When ScZnAl (space group Immm, no. 71) is calculated with DFT (r2SCAN), the B0 is 87 GPa. When Ca2Mn3O8 (space group C2/m, no. 12) is calculated with Boltzmann equation in r²SCAN+U (remark: without scattering by spins), the κ_lat anisotropy ratio (max/min) at room temperature from BTE calculations using r2SCAN with a Hubbard U correction is 1.70, the r2SCAN+U BTE phonon thermal conductivity κph in the direction of poorest heat conduction at room temperature is 12.48 W m⁻¹ K⁻¹ and the isotropically averaged lattice contribution to the thermal conductivity at room temperature (DFT+U, r2SCAN functional) is 17.45 W m⁻¹ K⁻¹. We ran r²SCAN, with independent particles on Hf4BN3 (space group Pm-3m) and found that its film extinction coefficient at 365 nm is 1.41 and its refractive index n of the film at 365 nm is 2.06. When Sr2IrZnGe6 (space group P4mm, no. 99) is calculated with DFT (r2SCAN), the total magnetic moment per atom is 0.00 Bohr magnetons per atom. We ran DFT (r2SCAN) on La5Bi4Se (space group Immm, no. 71) and found that its volume per atom is 35.3 Å3/atom. We ran r²SCAN+rVV10 on a (112)-oriented AgZnGaTe3 surface (space group Cm, no. 8) and found that its surface formation energy is 0.41 J m⁻². We ran r²SCAN+rVV10 on Cu2GeTeS2 (space group Imm2, no. 44) and found that its density is 5.27 g/cm3, its E_compound − E_competing phases is 25 meV/atom and its cohesive energy Ec is 3.79 eV atom⁻¹. We ran Boltzmann equation in the hybrid HSE06 on α-samarium metaborate and found that its off-diagonal share of the lattice thermal conductivity at room temperature in an HSE06 BTE calculation is 11.97 %, its ratio of largest to smallest principal lattice thermal conductivity at room temperature from the phonon Boltzmann equation at the HSE06 level is 3.66, its lattice contribution to the thermal conductivity at room temperature, minimized over direction (Boltzmann equation, HSE06 hybrid functional) is 2.02 W m⁻¹ K⁻¹, its HSE06 average phonon linewidth-to-frequency ratio at room temperature is 2.4 % and its Tr(κph)/3 at room temperature at the HSE06 level is 3.92 W m⁻¹ K⁻¹. We ran AMSET without the carriers' screening of phonons (r²SCAN's bands fitted to HSE06's, with spin-orbit coupling) on CdAlON (space group Pmc21, no. 26) and found that its hole mobility at room temperature (AMSET) is 20 cm²/(V s), its AMSET power factor S²σ at optimal hole doping at room temperature is 4.3 μW/(cm K²), its Seebeck coefficient calculated with AMSET at room temperature and a hole concentration of 10¹⁹ cm⁻³ is 345 μV K⁻¹, its ZT_max (p-type, T = 300 K, κph assumed) is 0.12, its second-best-axis μp at room temperature computed with AMSET is 13 cm²/(V s) and its inverse hole lifetime due to polar phonons in the impurity-free crystal at room temperature is 53.7 per ps. We ran DFT (r2SCAN) on Ba4GaO (space group P21/m, no. 11) and found that its largest atomic magnetic moment is 0.17 μB, its μ_0M_s is 0.00 T, its absolute value of the spin polarization at EF is 0.00 % and its energy advantage of parallel spin alignment over the best alternative arrangement is -6 meV per magnetic atom. When Ca3Bi2V3O14 (space group P-1, no. 2) is calculated with DFT (r2SCAN), the total magnetic moment per atom is 0.00 Bohr magnetons per atom. We ran DFT (r2SCAN) on a (0001)-oriented Sr4Ta2O9 surface (space group P-3c1, no. 165) and found that its ionization energy is 2.72 eV.